{"compound": "Sr2AsBr", "space_group": "R-3m", "system": "on the lattice of Sr2AsCl", "method": "GGA-PBEsol", "C13 [GPa]": 28.45, "C33 [GPa]": 47.34, "C44 [GPa]": 27.70, "Poisson's ratio (Voigt–Reuss–Hill average)": 0.259, "isotropic aggregate VP [km s⁻¹]": 3.896, "transverse sound velocity vt of the polycrystalline aggregate [km s⁻¹]": 2.222}
{"compound": "Al4InGaN2", "space_group": "P-6m2", "method": "GGA-PBEsol", "remark": "without LO-TO splitting", "highest-frequency Γ mode without LO–TO splitting [cm⁻¹]": 487}
{"compound": "HfZr2Ni4Ge4", "space_group": "Immm, #71", "method": "HSE", "calculated energy gap [eV]": 0.00}
{"compound": "rhodochrosite (MnCO3)", "space_group": "R-3c", "system": "-2% uniaxial strain along [0001]", "method": "GGA-PBEsol", "average electron effective mass [m_e]": 1.36}
{"compound": "ZnPb2Sn3Te5Se", "space_group": "Cm, #8", "method": "r²SCAN", "mean Zn-site bond distance (CN = 6) [Å]": 3.183}
{"compound": "ZrTa2Fe3", "space_group": "P4/mmm", "system": "spins ferromagnetic", "method": "LDA (VWN)", "calculated energy gap [eV]": 0.00}
{"compound": "Fe2Co2Pd3", "space_group": "R3m, #160", "system": "+2.4% biaxial strain in the (0001) plane, other dimensions held", "method": "HSE", "density of states N(E) averaged over approximately EF ± 0.2 eV [states/eV per atom]": 0.395, "spin polarization around the Fermi energy [%]": -39.75, "maximum spin magnetic moment on a single atom [μ_B]": 3.413}
{"compound": "Ta6AgAu", "space_group": "Pm-3, #200", "method": "r²SCAN", "ρ [g/cm^3]": 16.26, "average distance from each atom to its closest neighbor [Å]": 2.679, "a-axis lattice constant [Å]": 5.217, "mean Ta-site bond distance (CN = 14) [Å]": 3.032}
{"compound": "YFe2NiGa4", "space_group": "R-3m, #166", "method": "GGA-PBEsol", "density of states N(E) averaged over approximately EF ± 0.2 eV [states/eV per atom]": 0.731, "spin polarization around the Fermi energy [%]": -9.94, "arithmetic mean of the Voigt and Reuss shear moduli [GPa]": 62.12, "E_Hill [GPa]": 159.6, "C11 [GPa]": 250.7, "C12 [GPa]": 94.57}
{"compound": "Mg2Al", "space_group": "Pnma, #62", "method": "SevenNet-l3i5 (machine-learned potential)", "elastic-constant Debye temperature TD [K]": 291.0}
{"compound": "SnSi6C7", "space_group": "Imm2", "method": "GW (G0W0@PBEsol)", "calculated energy gap [eV]": 1.52}
{"compound": "Pb5Mg2Se2Te5", "space_group": "R3m, #160", "system": "+0.5% biaxial strain in the (0001) plane", "method": "r²SCAN", "energy difference ΔE with respect to the unstrained lattice [meV atom⁻¹]": 0.332, "average in-plane normal stress (+ tensile, − compressive) [GPa]": 0.355}